Calculated properties

formula  symmetry  case  method  result
Al1 Ge2 Hf2  P4/mbm  -  GGA-PBE  mass density 9.67 g/cc; formation energy ΔE_cp relative to the most competing phases 163 meV/atom; E_coh 5.13 eV atom⁻¹; total density of states (TDOS) at E_F 0.51 per eV per atom
Cu8 Na3 Se8  P4/mmm  -  r2SCAN+rVV10  ΔE_f -0.44 eV atom⁻¹
Li3 Ni3 O8 Ti1  C2/m  -  r2SCAN+U  mean atomic volume 9.2 Å³/atom
Cu3 Mn4 Ni3 Si2  C2/m  -  r2SCAN meta-GGA  net magnetization 0.00 μB per atom
TlNi2S3  P-3m1  -  GGA-PBE  mass density 5.72 g/cc; formation energy ΔE_cp relative to the most competing phases -18 meV/atom; E_coh 3.84 eV atom⁻¹
TiTcO4  P2/c  -  r2SCAN+U  maximum magnetic moment on an individual atom 1.63 μB; net magnetization 0.00 T; energy of the lowest non-ferromagnetic order relative to the ferromagnetic state -57 meV per magnetic atom
As4 K1 Ru4 Sr1  P4/mmm  -  r2SCAN meta-GGA  net magnetization 0.00 μB per atom
Ca3 N7 P3  Cc  -  r2SCAN meta-GGA  net magnetization 0.00 μB per atom
Cs1 Te3 Ti2  Cmcm  -  r2SCAN meta-GGA  maximum magnetic moment on an individual atom 1.09 μB; net magnetization 0.05 T; energy of the lowest non-ferromagnetic order relative to the ferromagnetic state 1.7 meV per magnetic atom
TiMo2Sn  P42/mmc  -  r2SCAN meta-GGA  net magnetization 0.00 μB per atom
TiO(OH)₂·H₂O  Cm  -  r2SCAN+rVV10  ΔE_f -1.78 eV atom⁻¹
LiBaPb2MgF9  Cm  -  HSE06 hybrid DFT  calculated E_gap 6.21 eV
Fe1 Mo1 O6 Ra2  R3̄m  -  r2SCAN meta-GGA  ΔE_f -2.48 eV atom⁻¹
Ag1 Se2 Y1  I4₁/amd  element: Ag  PBEsol, harmonic  PBEsol frequency of the lowest zone-center optical mode (imaginary given as negative) -42 cm⁻¹; PBEsol wavenumber of the highest mode at q = 0 with no LO-TO correction 193 cm⁻¹; lowest cell-doubling zone-boundary phonon frequency from PBEsol (imaginary frequencies given as negative) -47 cm⁻¹; largest imaginary phonon frequency from PBEsol (shown as negative, 0 if none) -47 cm⁻¹; ω_max (PBEsol phonons) 234 cm⁻¹
Br1 N1 Sr1  C2/m  -  r2SCAN meta-GGA  mean atomic volume 26.0 Å³/atom
Cr1 Fe1 H2 O4  Pm  -  r2SCAN+U  bulk elastic modulus 160 GPa